DFT results

Crystal; Method; Result
film of cubic CdSe(110) on InGaAs₂(100) [zincblende (110)]; r2SCAN+rVV10 with HSE06 band edges; "valence-band edge of CdSe above that of InGaAs₂ -0.950 eV; conduction-band edge of CdSe above that of InGaAs₂ -0.119 eV"
film of K₃As(0001) on hexagonal MoS₂(0001); r2SCAN+rVV10 with HSE06 band edges; "valence-band edge of K₃As above that of MoS₂ 0.897 eV; conduction-band edge of K₃As above that of MoS₂ 0.179 eV"
Pm-3m LaAlO3(110) on Pnma CaSnO3(010); r2SCAN+rVV10 with HSE06 band edges; "valence-band edge of LaAlO₃ above that of CaSnO₃ 0.283 eV; conduction-band edge of LaAlO₃ above that of CaSnO₃ 0.943 eV"
film of SnTe(100) on GeAsSe(001); r2SCAN+rVV10 with HSE06 band edges; "valence-band edge of SnTe above that of GeAsSe 1.85 eV; conduction-band edge of SnTe above that of GeAsSe -0.175 eV"